formula, space group, case, functional, remark, result
FeNi2GeO6, "R3, rhombohedral", "neutral Ge-site vacancy (V_Ge), 40-atom cell", PBEsol+DMFT, -, highest long-lived on-site d-electron moment in the paramagnetic (PM) phase 4.701 Bohr magnetons; instantaneous d-shell moment (maximum over sites) 4.731 Bohr magnetons
AgAl5, "P3m1, trigonal", "Cd substitutional on Al (Cd_Al) (site 6 of 10), 1 in 40", SCAN+rVV10, doubtful: it includes the strain energy of another functional's geometry, energy of substitution 0.52 eV